LDA run on Ga2SeS, neutral selenium-site vacancy in a sheet, 48-atom cell finished: electron affinity = 4.20 eV
LDA run on V3Al3Bi2Sb (space group C2) finished: density of states within about 0.4 eV of the Fermi level = 0.623 states/eV per atom, spin polarisation near the Fermi level = 8.36 %, largest spin moment on one atom = 0.496 μB, energy of mixing from VAlBi and VAlSb in the P3112 structure = 6.286 meV/atom
PBE run on K2Pt4Se3S3 (space group Cm), neutral platinum-site vacancy (site 3 of 3), 24-atom cell finished: calculated widest gap near the Fermi level = 0.291 eV, calculated gap between filled and empty levels = 0.079 eV
PBE+D3(BJ) run on Bi4Sb4S6Te5Se (space group Pm) finished: density = 6.627 g/cm³, mean distance to the nearest neighbour = 2.826 Å, lattice constant a = 7.133 Å, lattice constant b = 4.117 Å, lattice constant c = 19.20 Å, β of the conventional cell = 97.18 °
PBEsol run on RuPdSi4 (space group R-3m), arsenic at the silicon position (10-fold site), 25% As finished: lattice constant a = 4.070 Å, lattice constant c = 19.95 Å, mean distance from the doped site to its 10 nearest neighbours = 2.733 Å, change in volume per atom = 4.216 %
LDA run on AlVO4 (space group I-4m2), (100) surface, 7.4 Å film (remark: doubtful: it includes the strain energy of another functional's geometry) finished: surface energy = 0.56 J/m²
EAM (force field) run on Fe2CoPt (space group Immm), (0 1 0) slab, 8.5 Å film finished: surface energy = 2.33 J/m²
optB88-vdW run on MoSeTe (space group P3m1), sheet, 1 layer finished: calculated band gap = 1.37 eV